At the DFT-HSE06 level, CuTiPSe5 (P-1, No. 2) shows a computed band gap of 0.93 eV.